Q: What does a mean-field microkinetic model on r2SCAN+rVV10//rev-vdW-DF2 (worse than guessing on published processes) give for thermal ALD of Cu on Cu(111) from [Cu(iPr-amd)]2, then NH3, then H2 (doses: 10 Pa for 2 s then 100 Pa for 10 s then 100 Pa for 10 s, with 5 s purges, iPr-amd: N,N'-diisopropylacetamidinate) (remark: this model missed its lab check; the precursor already loosens a ligand as it lands; the model has no sink for the precursor's carbon, so any that stays limits growth)?
A: The lowest temperature of the ALD window (scanned from 50 to 400 °C) is 50 °C.

Task: estimate the r2SCAN result for a N_O-Sc_Zr pair in m-ZrO2 (in its lowest form at each charge) (remark: the supercell may bias an open shell's anisotropy; not checked against measurements).
Answer: slope of the formation energy with tensile biaxial strain in the (001) plane (charge +1, Fermi level at the valence band top) -8 meV/% and slope of the formation energy with tensile strain under uniaxial stress along [100] (charge +1, Fermi level at the valence band top) -28 meV/%

Q: What does HSE06-D3(BJ)//r2SCAN+rVV10 give for the etch step (*Ge)2(*GeH)GeF + F(g) → (*Ge)2GeF2 + *GeH• (F• breaking the Ge-Ge dimer bond) on mono-H-terminated Ge(100)-(2×1) (one H bonded to each dimer atom) (1.28 nm² cell) (remark: this method missed its lab check on barriers; a barrierless path may exist; its electronic state is in doubt; semilocal DFT tends to lower or remove radicals' barriers)?
A: The activation barrier (from the start of the path) is 0.23 eV, the transition-state energy (relative to the separated reactants) is -2.54 eV and the reverse barrier is 0.64 eV.

Q: What does r2SCAN ΔSCF on HSE06 geometries give for an O atom (bonded to 1 Ga at 1.90 Å and 2 Hf at 2.01 to 2.05 Å; 0.7 Å into the amorphous HfO2 from the interface) in a stack of amorphous InGa3Zn2O8 capped with amorphous HfO2 (remark: atoms' shifts narrowly missed their lab check; one small model of the interface)?
A: The core-level O 1s binding-energy shift (relative to the mean line inside the amorphous HfO2) is 0.93 eV.

Q: What does r2SCAN give for a C_As-C_As pair in cubic BAs (charge 0, Cs symmetry, local vibrational mode: the 8th highest of 12 found about its light atoms, in a phonon gap) (remark: its lab check passed, but had no case like this; the structure may be metastable in r2SCAN; a nearby empty level may soften the modes too much; further local modes may be missing)?
A: The harmonic wavenumber is 421 cm-1 and the harmonic wavenumber (¹³C in place of ¹²C at both of the defect's C) is 415 cm-1.

Q: What does rev-vdW-DF2 give for the band of the skeletal bend at CH bonded to two C and Ru (mixed with the antisymmetric Ru-C stretch of CH bonded to two C and Ru; the lower in wavenumber of 2 such; 2 modes per cell) at the reacting site before the step O-Ru(C5H5)* + HCOOH → O-Ru(O2CH)* + CpH (earlier: RuCp2 binds at O-H and loses Cp as CpH) on alpha-cristobalite SiO2 (101) surface carrying 4.9 × 10¹⁴ single silanols/cm² (1.6 nm² cell) (remark: such values missed their lab check in r2SCAN+rVV10)?
A: The harmonic wavenumber (intensity-weighted mean) is 561 cm-1.

Q: What does r2SCAN+rVV10 give for a C atom (bonded to 3 H and C) of intact adsorbed EtOH on bare β-Ga2O3(010) (coverage 0.73 per nm²) (remark: the surface is metastable, as it has a lower form)?
A: The bond length C-H is 1.09 Å, the bond length C-C is 1.51 Å and the height above the adsorbate-free surface's top heavy atom is 2.4 Å.

Task: estimate the HISS result for an O vacancy near the interface of HfO2/SiO2 on Si(001) (model 2) (1.0 Å into the amorphous SiO2 from interface 3, the second interface of SiO2 with HfO2, at a site bonded to 2 Si) (remark: one site in one model; one charge is only metastable; not converged with the cell's size; the same calculation in HSE06 missed its lab check).
Answer: transition level above valence band of Si (+2/0) -0.01 eV

Task: estimate the G0W0 from r2SCAN + r2SCAN+rVV10 relaxation energies result for Pt on Al's site in AlSb (F-43m) (remark: spin-orbit coupling matters here, and is left out; less sure for a partly filled d or f shell; not converged with the cell's size; not checked against measurements).
Answer: transition level above valence band (+1/0) 0.40 eV and transition level above valence band (-1/-2) 1.40 eV

Q: What does ωB97M-V/SMD//B3LYP-D4 give for the wet step in which aqueous HF2⁻ breaks the Sn-O bond of Sn(CH3)(OH)2-OSn(OH)2CH3 (tin-oxo resist cluster model) (3 further explicit waters, etchant at 1 mol/L, a path on which the metal first binds the new group) (remark: this method missed its lab check; includes the metal's uptake of water; the metal may hold too few waters; forms with a further bridge, which can be much lower, were left out)?
A: The electronic energy of the reactant complex relative to the separated reactants is -87.7 kJ/mol, the electronic energy of the first transition state relative to the separated reactants (Sn-F forms and H transfer) is -73.5 kJ/mol, the electronic energy of the second transition state relative to the separated reactants (Sn-F forms) is -91.5 kJ/mol and the electronic energy of the third transition state relative to the separated reactants (Sn-O breaks) is -112.7 kJ/mol.

Q: What does r2SCAN+rVV10//rev-vdW-DF2 give for CH3CH2OH* → CH3CHOH* + H* on Ru(0001) already carrying 2.9 × 10¹⁴ CH2CHCH2/cm² (1.02 nm² cell) (remark: the same calculation in rev-vdW-DF2 missed its lab check on clean surfaces' barriers; any barrier to entering the layer is left out)?
A: The energy of the transition state relative to the gas-phase reactant is 0.06 eV.

Task: estimate the LAK with a full core hole on r2SCAN geometries result for the mean spectrum of 56 random O atoms in amorphous indium-zinc oxide (1:2 In:Zn) (defect-free, 1 eV broadening, energy scale calibrated to ZnO's measured peak) (remark: such values missed their lab check; a learned potential made the glass).
Answer: onset of the O K-edge absorption (where the cross-section reaches 0.25 Mb) 531.64 eV, centroid of the O K-edge absorption (over 528 to 548 eV) 538.37 eV and peak energy of the O K-edge absorption (the only peak) 533.9 eV

Task: estimate the PBEsol (partly with r2SCAN force constants) + T-matrix and Boltzmann transport result for interstitial Ni in rutile SnO2 (P42/mnm) (charge +2, 2 unpaired electrons, no free-carrier scattering, 1e20 defects/cm³, averaged over directions) (remark: the same calculation in r2SCAN missed its lab check on dopants that give free carriers; the defect's scattering is probably a little low; leaves out scattering by the defect's spin or reorientation).
Answer: reduction of the lattice thermal conductivity at 300 K 28 % and added thermal resistivity at 300 K 10 m K/kW

Q: What does r2SCAN ΔSCF give for P on S's site next to Re on Mo's site in 2H-MoS2 (P63/mmc) (2H polytype, at the measured lattice, charge 0, atom: Re with 5 S at 2.37 to 2.39 Å and 1 P at 2.42 Å, part of the defect) (remark: such values missed their lab check, which had only other elements; the frozen core may make Re's shifts too large)?
A: The core-level Re 4f binding-energy shift (relative to Re on Mo's site at charge +1) is -0.69 eV, the initial-state part of the Re 4f shift (relative to Re on Mo's site at charge +1) is -0.72 eV and the final-state (screening) part of the Re 4f shift (relative to Re on Mo's site at charge +1) is 0.03 eV.

Task: estimate the PBEsol result for interfacial Ni in the Mo(110)/Ta-TaN(0001) coincidence interface (Ta-terminated TaN, WC structure type) (one solute atom per 1.05 nm², matched at 15:14 surface cells, rotated by 0.4°, TaN strained by 1.4% and -0.7%) (remark: the same calculation in r2SCAN missed its lab check; an idealized interface, with no sites tried inside the TaN).
Answer: Rice-Wang change in the work of separation per solute atom (negative if embrittling) (solute on the Mo fracture surface) -0.32 eV

Q: What does TASK give for a regular Si atom (as a self-trapping site) near the interface of SiO2 on Si3N4 (0.8 Å into the amorphous SiO2 from interface 2, at a site bonded to 1 N + 3 O) (remark: one site in one model; the same calculation in HSE06 missed its lab check)?
A: The transition level above valence band of amorphous Si3N4 (0/-1) is 4.24 eV.

Q: What does r2SCAN give for a Zn atom (bonded to 4 O; 3.74 Å from the defect) at an O vacancy (charge 0; the missing O was bonded to 2 Ga and 2 Zn; nearest metals Zn at 1.6 Å, Zn at 1.6 Å, Ga at 1.9 Å, Ga at 2.5 Å and Ga at 3.5 Å) in amorphous gallium-zinc oxide (2:1 Ga:Zn) (remark: not checked against measurements; a learned potential made the glass; with the core hole its sign may differ)?
A: The initial-state Zn 1s binding-energy shift (relative to its element's mean in the defect-free film) is 0.40 eV and the initial-state Zn 1s binding-energy shift (relative to the same atom without the defect) is -0.22 eV.

Q: What does RPBE//rev-vdW-DF2 give for splitting of SiH3OC(CH3)(CHC(CH3)(O))* on Rh(100) into co-product adsorbates acetylacetonate (acac*) and SiH3* (acac: acetylacetonate) (remark: it probably has a faster way to split; only an estimate, as no saddle converged; a reactant or product has no intact minimum)?
A: The energy of the transition state relative to the gas-phase reactant is 0.29 eV.

Q: What does r2SCAN+rVV10//rev-vdW-DF2 give for SiFCH3* → CH3* + SiF* on the Si-terminated HfSi(210) surface (b < c < a) (remark: the same calculation in rev-vdW-DF2 missed its lab check)?
A: The activation barrier from the adsorbed reactant is 1.45 eV.

Q: What does LAK + defect scattering theory give for a N_i-Va_Ti pair in Ti5Si3 (P63/mcm) (vacancy on the 6g Ti site, in a hole beside the vacant site) (remark: not checked against measurements; only the initial slope, as a whole at.% may add far less; probably only metastable against splitting into two defects)?
A: The residual resistivity in the dilute limit (averaged over directions) is 89.0 μΩ cm per at.%.

Q: What does r2SCAN give for polar o-ZrO2 co-doped with cation-site Al (3.12%) and anion-site H (1.56%) (stress-free, one quasi-random Zr31AlO63H cell, uniform polarization reversal with oxygen crossing the cation planes, through Pbcm) (remark: not checked against measurements)?
A: The switching barrier is 143.2 meV per formula unit, the energy of the reversed state relative to the start, with the dopants left in place is 15.1 meV per formula unit and the spontaneous polarization (half the charge switched along c) is 71.3 μC/cm².

Q: What does B3LYP-D4/C-PCM give for the aqueous cleavage of the Si-Si bond of SiH2(SiH3)-SiH3 (a cluster model of silicon) by F⁻ (no further explicit waters, etchant at 1 mol/L, associative path) (remark: this method missed its lab check; rough, as its top isn't a saddle; with so few waters the barrier may be far off)?
A: The Gibbs energy rise at 25 °C (between the two points that set ωB97M-V's barrier) is 54.7 kJ/mol.

Q: What does r2SCAN with half a core hole give for an O atom (neighbours Ga at 1.90 Å (which has 4 O), Zn at 1.98 Å (4 O), In at 2.13 Å (5 O); 1.72 Å from the defect) at an O vacancy (charge +2; the missing O was bonded to 3 In and 1 Ga; nearest metals Ga at 2.2 Å, In at 2.3 Å, In at 2.4 Å, In at 2.5 Å and Zn at 3.2 Å) in amorphous In-Ga-Zn-O (In:Ga:Zn = 3:1:2) (1 eV broadening, energy scale calibrated to ZnO's measured peak) (remark: not checked against measurements; a learned potential made the glass)?
A: The peak cross-section of the O K-edge absorption (1st of 4 peaks) is 1.61 Mb, the peak cross-section of the O K-edge absorption (2nd of 4 peaks) is 0.72 Mb, the peak cross-section of the O K-edge absorption (3rd of 4 peaks) is 0.41 Mb and the peak cross-section of the O K-edge absorption (4th of 4 peaks) is 0.42 Mb.

Q: What does r2SCAN give for an In atom (bonded to 6 O; to 5 O without the defect; 3.68 Å from the defect) at an O vacancy holding one H (charge -1; as H on metal; the missing O was bonded to 3 In and 1 Ga; nearest metals Ga at 1.7 Å, In at 1.9 Å, In at 2.4 Å, In at 2.5 Å and In at 3.6 Å) in amorphous indium-gallium oxide (3:1 In:Ga) (remark: such values missed their lab check, which had only other elements; a learned potential made the glass; it may ionize in a larger cell; metals trap two of the electrons, and in HSE06 such forms are almost never as stable as charge +1)?
A: The quadrupole coupling C_Q of ¹¹⁵In is 279 MHz and the field-gradient asymmetry η is 0.50.

Task: estimate the LC-ωPBE-D3(BJ)/SMD//B3LYP-D4 with no outer waters and a literature proton hydration energy result for the reaction of [In(C4H4O6)(H2O)4]⁺ with H2O in water to give [In(C4H4O6)(OH)(H2O)4] and H⁺ (ligand, in any protonation state: L-tartrate) (remark: the same calculation in ωB97M-V/SMD missed its lab check; the method's mean absolute error on like measurements is 4.1 log units).
Answer: pKa at 25 °C 4.5

Task: estimate the HSE06 on r2SCAN geometries result for substitutional Ge on the Si site at a perfect 60° dislocation in Si (Fd-3m) (Burgers vector 1/2⟨110⟩, line along ⟨110⟩, glide plane (111), core structure: glide set, with a 5/7 ring and its core atoms paired along the line, one defect per 15.4 Å of line) (remark: the same calculation in r2SCAN missed its lab check).
Answer: binding energy to the dislocation (positive if they attract, charge 0) 0.17 eV

Q: What does HSE06 give for a Hf_Al-S_N pair in wurtzite AlN (in its lowest form at each charge) (remark: the pair may not be bound; not checked against measurements)?
A: The transition level above the valence band top at a hydrostatic volume change of -1.5% (+2/+1) is 3.803 eV, the transition level above the valence band top at a hydrostatic volume change of +1.5% (+2/+1) is 3.796 eV, the transition level above the valence band top at -2% biaxial strain in the (001) plane (+2/+1) is 3.864 eV, the transition level above the valence band top at +2% biaxial strain in the (001) plane (+2/+1) is 3.714 eV, the transition level above the valence band top at -1% strain under uniaxial stress along [100] in the most favourable orientation (+2/+1) is 3.803 eV and the transition level above the valence band top at +1% strain under uniaxial stress along [100] in the most favourable orientation (+2/+1) is 3.763 eV.

Task: estimate the ωB97M-V//r2SCAN+rVV10 result for SiHCl3 adsorbed on a bare GaN(10-10) slab (coverage 1.01 per nm², reacted: split into SiHCl2 (on Ga and N) and Cl (on Ga), 1 Si-Cl bond opened) (remark: not checked against measurements; other products may be lower).
Answer: reactive adsorption energy from the gas (negative if exothermic) -3.32 eV

Task: estimate the B3LYP-D4/C-PCM result for TS-1 of the aqueous Si–N bond cleavage of Si(NHSiH3)2(NH2)–NH2 (cluster representing Si3N4) by HF2⁻ with NH4⁺ (3 further explicit waters, etchant at 1 mol/L, its parts already together, associative path; at this point: Si-F forms).
Answer: Si-N distance (bond to the leaving group) 1.854 Å, magnitude of the imaginary frequency 114 cm-1, Si-F distance (forming bond) 2.275 Å and angle between the forming bond and the bond to the leaving group 77 degrees

Task: estimate the r2SCAN+rVV10//rev-vdW-DF2 result for the surface reaction Si3H8_ad → SiH3SiHSiH3_ad + H_ad on Si-terminated NbSi2(10-12) in the presence of 6.5 coadsorbed Br per nm² (1.53 nm² cell) (remark: the same calculation in rev-vdW-DF2 missed its lab check on clean surfaces' barriers; the surface itself rearranges; an adsorbed state may be short-lived; the layer rearranges into a higher form than its reference, and a lower one may exist; the barrier may be far too high, as the top wasn't joined to the reactant; getting through the layer probably has a higher barrier; no saddle, as the path falls straight to the products).
Answer: energy of the proposed path's top above the adsorbed reactant 1.14 eV

Task: estimate the r2SCAN with semicore states result for a Ga atom (bonded to 4 O at 1.81 to 1.87 Å) in amorphous Ga-Zn oxide (Ga:Zn = 1:1) (defect-free, quenched sample 5) (remark: such values missed their lab check; a learned potential made the glass).
Answer: quadrupole coupling C_Q of ⁷¹Ga 17.4 MHz

Q: What does optB88-vdW//rev-vdW-DF2 give for the reaction Ir(hfac)(CO)2* → Ir(hfac)(CO)* + CO* on Ir(211) precovered with 7.7 CO per nm² (1.82 nm² cell, hfac: hexafluoroacetylacetonate) (remark: the same calculation in rev-vdW-DF2 missed its lab check on clean surfaces' barriers)?
A: The energy of the transition state relative to the gas-phase reactant is -1.21 eV and the energy of the transition state less that on the clean surface, both relative to the gas is 2.90 eV.